DFT results

monoclinic copper germanium sulphide, Gd at the Cu position, Wyckoff position 4a at (0, 0.08, 0), chemical potentials most favourable to the defect by r2SCAN with HSE06 band edges (remark: further charges may be stable) → defect formation energy at the valence band maximum (q = +2) 1.75 eV
Ba3LaScS6 [R-3c, #167], conduction-band electrons by r2SCAN + spin-orbit coupling → thermoelectric power at 900 K and a carrier density of 1e+21 cm⁻³ -127 μV/K
LaSe2S [Cmcm, #63] by r2SCAN+rVV10 → T_lum (film thickness 10 nm) 56 %
Cu2MnTi3(PO4)6 [P1, #1] by r2SCAN+U → Cu 3d PDOS at EF (states/eV/Cu atom) 2.98, Mn 3d PDOS at EF (states/eV/Mn atom) 0.064, Ti 3d PDOS at EF (states/eV/Ti atom) 0.030, P 3p PDOS at EF (states/eV/P atom) 0.010, O 2p PDOS at EF (states/eV/O atom) 0.053
La2CoN3 [Immm, #71] by r2SCAN + spin-orbit coupling → magnetic anisotropy energy density 0.013 MJ/m³, magnetic anisotropy ΔE 0.0074 meV per magnetic atom, anisotropy field 0.12 T, magnetic hardness parameter κ 0.46, theoretical maximum energy product 15 kJ/m³
Sc8IrCu2 [C2/m, #12] by r²SCAN → EFG Vzz (Ir) -11.7 ×10²¹ V/m², asymmetry parameter η of the Ir EFG tensor 0.90, magnitude of the Ir quadrupole coupling constant 230 MHz, max. NQR freq. (Ir) 130 MHz
iron orthovanadate (FeVO4) [Pnc2, #30] by r2SCAN + spin-orbit coupling → iron orbital moment m_orb for S ∥ a 0.016 μB, Fe orbital moment for magnetization along the b axis 0.015 μB
Ti2NiPtAl2 [P-6m2, #187] by r²SCAN → EFG Vzz (Pt) 23.2 ×10²¹ V/m², asymmetry parameter η of the Pt EFG tensor 0.01
I41/amd Sn(101) on P-3m1 AgScSe2(10-10) by r2SCAN+rVV10 (remark: this method failed a lab check: work of separation) → ideal work of separation 0.70 J m⁻²
LuBiO3 [Pnma, #62], Ni at the Lu position by r2SCAN with HSE06 band edges → classical barrier height Eb for nonradiative h⁺ capture at q = -3 0.29 eV
Ir3InB [Pm-3m], 193Ir Mössbauer spectrum by r²SCAN → Ir quadrupole splitting -2.07 mm/s, EFG Vzz (Ir) -13.4 ×10²¹ V/m², asymmetry parameter η of the Ir EFG tensor 0.00
BaIr2P2 [I4/mmm, #139], iridium-193 Mössbauer spectra by r²SCAN → Ir quadrupole splitting 0.47 mm/s, EFG Vzz (Ir) 3.08 ×10²¹ V/m², asymmetry parameter η of the Ir EFG tensor 0.00
PtAuSb4 [P2_1/c, #14], gold-197 Mössbauer spectra by r²SCAN → Au quadrupole splitting -0.21 mm/s, EFG Vzz (Au) -1.84 ×10²¹ V/m², asymmetry parameter η of the Au EFG tensor 0.80
MgPtIn4 [Cmcm, #63] by r²SCAN → energy above the convex hull 38 meV per atom
CeRhSb [Pnma, #62] by r²SCAN → Ce spin moment magnitude (with SOC) 0.82 μB
Hf3ZrO8 [P-1], Mn on Hf's site, site 2i at 0.22 0.21 0.98 by r2SCAN with HSE06 band edges (remark: further charges may be stable) → (-/2-) thermodynamic transition level above the valence band edge 3.10 eV, (-/2-) thermodynamic transition level below the conduction band edge 2.42 eV
Y2Co3Si [P6_3/mmc, #194] by r2SCAN + spin-orbit coupling → magnetic anisotropy energy density -0.26 MJ/m³, magnetic anisotropy ΔE -0.051 meV per magnetic atom
silver(I) hexafluoroantimonate (AgSbF6) [Ia-3, #206], O at the F position, under the most favorable growth conditions for the defect by r2SCAN with HSE06 band edges (remark: further charges may be stable) → formation energy (EF = Eg/2) 1.10 eV
Mn2PdPt5 [Pbam, #55] by r²SCAN → EFG Vzz (Pd) -1.12 ×10²¹ V/m²
Cu2InIrO6 [C2/c, #15] by r2SCAN+U → EFG Vzz (Ir) 15.4 ×10²¹ V/m², asymmetry parameter η of the Ir EFG tensor 0.10, magnitude of the Ir quadrupole coupling constant 305 MHz, max. NQR freq. (Ir) 153 MHz
MoCoNi6 [Amm2, #38] by r2SCAN + spin-orbit coupling → Mo orbital moment for magnetization along the b axis -0.002 μB, orbital moment of Mo for c-axis magnetisation 0.002 μB
ZrPtAg [I4mm, #107] by r²SCAN → EFG Vzz (Pt) -16.9 ×10²¹ V/m², asymmetry parameter η of the Pt EFG tensor 0.00
CaFeSn(PO4)3 [R3c, #161], temperature: 300 K by r2SCAN+U → κph 2.2 W m⁻¹ K⁻¹, monoisotopic lattice thermal conductivity 2.2 W m⁻¹ K⁻¹, phonon thermal conductivity κph in grains of size 100 nm 1.9 W m⁻¹ K⁻¹, lattice heat diffusivity 1.0 mm²/s, heat-capacity-weighted anharmonic phonon linewidth as a percentage of frequency 3.3
Zr3MnCo7Ir [R3m, #160] by r²SCAN → magnitude of the Ir quadrupole coupling constant 283 MHz, max. NQR freq. (Ir) 142 MHz